crystal  space group  case  theory  remark  theoretical maximum gap around the Fermi energy [eV]  theoretical ε(lowest unoccupied) − ε(highest occupied) [eV]
In2GaPAs2  P3m1  neutral Ga-on-In antisite (site 1 of 4), 48-atom cell  r2SCAN0  -  1.349  1.349
Ba₂LaRuO₆  R3̄  Lu substituting for Ba, 1 out of 6  OFR2  not the ground state  1.511  0.000